Simulation summary

Q: What does HSE06-D3//r2SCAN+rVV10 give for HF on the (101) surface of α-cristobalite SiO2 carrying 4.9 NH2 groups per nm² (not dissociated, surface concentration 0.61E14 cm-2) (remark: not checked against measurements; the surface is metastable, as it has a lower form)?
A: The E_slab+ads − E_slab − E_ads,free is -0.67 eV.

Task: estimate the RPBE-D3//r2SCAN+rVV10 result for pyrrole adsorbed on bare Si(100), with buckled dimers (p(2×2)) (coverage 0.85 per nm², intact) (remark: the same calculation in r2SCAN+rVV10 missed its lab check).
Answer: E_slab+ads − E_slab − E_ads,free -1.11 eV

Task: estimate the rev-vdW-DF2//r2SCAN+rVV10 result for CH4 adsorbed on the hydroxylated monoclinic HfO2 (001) surface (7.6 bridging OH/nm²) (not dissociated, surface concentration 0.95E14 cm-2) (remark: not checked against measurements).
Answer: E_slab+ads − E_slab − E_ads,free -0.18 eV